Simulation summary

GGA-PBEsol run on zinc lead fluoride (ZnPbF6) (space group R-3), (11-20) surface plane, 13.1 Å film finished: electron affinity = 7.35 eV
r2SCAN+SOC run on hafnium zirconium carbide (Hf2Zr3C5) (space group C2/m) (remark: doubtful: it includes the strain energy of another functional's geometry) finished: energy of formation = -1.09 eV/atom
r²SCAN run on Ti2VPd9 (space group P4/mmm), neutral V-on-Ti antisite, 48-atom cell finished: density of states within about 0.4 eV of the Fermi level = 0.469 states/eV per atom, spin polarisation near the Fermi level = 44.79 %, net spin moment of the cell = 8.069 μB, largest spin moment on one atom = 1.933 μB
GGA-PBEsol run on Zr3Ti5Cd4Au4 (space group Pm) finished: density of states within about 0.4 eV of the Fermi level = 0.733 states/eV per atom, energy of mixing from Ti2CdAu and Zr2CdAu in the P21/m structure = 14.69 meV/atom
r2SCAN+D3(BJ) run on In2Ga2AlSb5 (space group I-4m2), (100) surface, 6.7 Å film (remark: doubtful: it includes the strain energy of another functional's geometry) finished: surface energy = 0.65 J/m2
GGA-PBEsol run on intermetallic ScHfAu4 (space group P4/mmm) finished: bulk modulus = 159 GPa
r2SCAN+D3(BJ) run on double perovskite lanthanum zinc titanate, scandium on the lanthanum site, 1 in 8 (remark: doubtful: the cell isn't fully relaxed) finished: substitution energy = 1.24 eV
OFR2 run on D03 Fe3Ge, cobalt on the germanium site, 1 in 8 (remark: doubtful: it includes the strain energy of another functional's geometry) finished: substitution energy = 0.28 eV
TM run on A15 V3Pt, bismuth on the vanadium site, 1 in 24 (remark: doubtful: it includes the strain energy of another functional's geometry) finished: substitution energy = 2.05 eV
r2SCAN+D3(BJ)-ATM+SOC run on intermetallic Ca2MgPt4Al3 (space group P-4m2) finished: density of states within about 0.4 eV of the Fermi level = 0.387 states/eV per atom
PET-OMat-S (machine-learned potential) run on intermetallic FePd2Au (space group P4/mmm) finished: elastic constant C44 = 66.14 GPa, Poisson's ratio (Hill average) = 0.359, longitudinal speed of sound in a polycrystal = 3.973 km/s, transverse speed of sound in a polycrystal = 1.865 km/s, elastic Debye temperature = 252.1 K
HSE run on (100) intermetallic Sr2Pd2Ga surface (space group Fdd2), 7.6 Å film finished: density of states within about 0.2 eV of the Fermi level = 0.615 states/eV per atom